First-principles data

Within r2SCAN, a Si vacancy near the interface of SiO2 on 4H-SiC(1-100) (5.6 Å into the 4H-SiC from interface 2, at a site bonded to 4 C) (remark: one site in one model; one charge is only metastable; the same calculation in HSE06 missed its lab check) is found to have a position of the -3/-4 charge transition level relative to the valence-band maximum of 4H-SiC of 2.96 eV.